With DFT (r2SCAN), we obtain for LiTl2GaF6 in P-3m1 a formation energy of -2.59 eV per atom.

With DFT (PBEsol), we obtain for Rh3Ta(0001) in P6_3/mmc, #194 (d_slab = 4.4 Å) a surface energy of 2.56 J/m².

With hybrid DFT (HSE06), we obtain for CaCu4In in F-43m, #216 a density of states within about 0.4 eV of the Fermi level of 0.316 states/eV per atom.

Calculations on Fe_Ir in CoIrSi2Sr2 in P-4m2, #115 (1-in-4 replacement) with DFT (LDA) yield a density of states within about 0.4 eV of the Fermi level of 0.600 states/eV per atom.

With DFT (PBEsol), we obtain for CuO7P2Pd in C2, #5 (remark: not the ground state; doubtful: the average over energy may be far from the value at the Fermi level itself, and can even change the other way) a density of states within about 0.4 eV of the Fermi level of 0.595 states/eV per atom and a spin polarisation near the Fermi level of -5.16 %.

With DFT (LDA), we obtain for Ir_Pd in F5PdSr in C2/c, #15 (1-in-4 replacement) a net spin moment of the cell of 1 μB and a largest spin moment on one atom of 0.426 μB.

With hybrid DFT (HSE06), we obtain for GaLa3Si(010) in P2_1/m, #11 (d_slab = 4.9 Å) a calculated band gap of 0.00 eV.

With DFT (PBEsol), we obtain for Sr substituting for Ba (site 1 of 2) in Ba4La3YTe8 in R-3m (1 in 8) a density of states within about 0.4 eV of the Fermi level of 0.510 states/eV per atom.

With hybrid DFT (HSE06), we obtain for Pt_Zr^{0} in CuPt6Zr in P4/mmm, #123 (32-atom cell, chemical potentials of the pure elements) (remark: doubtful: it includes the strain energy of another functional's geometry) a formation energy of 5.26 eV.

Calculations on Hf5Te4(110) in I4/m, #87 (d_slab = 15.0 Å) with hybrid DFT (HSE06) (remark: doubtful: it includes the strain energy of another functional's geometry) yield a surface energy of 0.55 J/m².

With BEEF-vdW, we obtain for a two-dimensional crystal of S4Se2Sn2V in C2/m, #12 (number of layers: 2) (remark: doubtful: the gap is so narrow that the bands may be crossed or inverted) a calculated band gap of 0.04 eV.

With MS1, we obtain for Cd_Mg (next to 9 Mg and 3 Zr) in Mg3Zr2 in R-3m, #166 (3.7% Cd-doped) a density of states within about 0.4 eV of the Fermi level of 0.734 states/eV per atom.

Calculations on In4Ga2PAs5 in C2 with r²SCAN+rVV10 yield a calculated widest gap near the Fermi level of 0.390 eV and a calculated gap between filled and empty levels of 0.390 eV.

Calculations on Se_Si^{0} in KLaSe4Si in P2_1, #4 (28-atom cell, chemical potentials of the pure elements) with SevenNet-l3i5 (machine-learned potential) yield a formation energy of 2.56 eV.

Calculations on the (010) surface of SrInClBr2 in P21/m (7.1 Å film) with HSE12+SOC yield a calculated band gap of 4.42 eV.

With DFT (LDA), we obtain for C7Si5Ti2 in R3m, #160 a calculated widest gap near the Fermi level of 1.024 eV and a calculated gap between filled and empty levels of 1.024 eV.

Calculations on a two-dimensional crystal of Ga2InTe3 in Cm, #8 (1L nanosheet) with rVV10 yield an electron affinity of 3.97 eV.

With DFT (PBEsol), we obtain for V_Y^{0} in Ga3Ni4SiY2 in P-4m2, #115 (30 atoms per supercell) a density of states within about 0.4 eV of the Fermi level of 0.631 states/eV per atom.

Calculations on S4VW in Pmma, #51 with DFT (LDA) yield a density of states within about 0.4 eV of the Fermi level of 0.506 states/eV per atom.

Calculations on a neutral Sr-on-Pt antisite (5-fold site) in Sr2RuPt3Ge4 in P-4m2 (30-atom cell, from the pure elements) with DFT (PBEsol) yield a formation energy of 3.47 eV.

With DFT (PBEsol), we obtain for the (001) surface of YAgSSe in P21 (13.0 Å film) an electron affinity of 4.53 eV.

Calculations on IrTa4(100) in I4/m, #87 (d_slab = 7.1 Å) with BEEF-vdW (remark: doubtful: it includes the strain energy of another functional's geometry) yield a surface energy of 2.79 J/m².

With DFT (r2SCAN), we obtain for BaGa6Mg2(100) in Immm, #71 (d_slab = 4.3 Å) a surface energy of 0.70 J/m².

With sX-LDA, we obtain for Al4InP3Sb2(11-20) in R3m, #160 (d_slab = 4.1 Å) a calculated band gap of 2.17 eV.